First-principles data

Within a collision-limit estimate on r2SCAN-D4//PBE0-D3(BJ), the gas-phase reaction [GeF2]2 → 2 GeF2 (remark: not checked against measurements) is found to have an upper-bound log10 k(p→∞) at 200 °C, with k in s⁻¹ of 7.4, an upper-bound log10 k(p→∞) at 300 °C, with k in s⁻¹ of 9.2 and an upper-bound log10 k(p→∞) at 400 °C, with k in s⁻¹ of 10.5.

Cu-doped Ru(0001)/bcc Ta(110) coincidence interface (substituting on the most open Ru site, one solute atom per 0.76 nm², matched at 6:5 surface cells, rotated by 19.5°, Ta strained by 0.2% and -1.8%) was studied in r²SCAN (remark: not checked against measurements; an idealized interface, with no sites tried inside the Ta), where its solute segregation energy, referenced to a substitutional site in bulk Ru (negative values favour segregation) equals -0.51 eV.

the ionizing electron–As(SH)$_3$ collision producing As(SH)$_2$ + SH⁺ + 2e in the gas phase was studied in CCSD(T)//ωB97X-D3(BJ) (remark: not checked against measurements), where its minimum energy thermochemically required for the reaction at 0 K equals 12.77 eV.

A Zn atom (neighbours O at 1.91, 1.93, 1.96 and 2.00 Å; nearest metal Ga at 3.10 Å; 7.06 Å from the defect) at an O vacancy holding one H (charge 0; as H on metal; the missing O was bonded to 1 Ga and 3 Zn; nearest metals Zn at 1.7 Å, Zn at 2.0 Å, Ga at 2.2 Å, Zn at 2.3 Å and Ga at 3.3 Å) in amorphous Ga-Zn mixed oxide with a molar Ga-to-Zn ratio of 1:1 was studied in HSE06 on r2SCAN geometries (remark: a learned potential made the glass; this form is never the stable one in HSE06), where its site-projected s spin magnetisation (PAW sphere) equals 0.002 electrons, its p spin population ρ$_p$ inside the atom's PAW sphere equals 0.001 electrons and its spin-up minus spin-down d occupation in the atom's PAW sphere equals 0.001 electrons.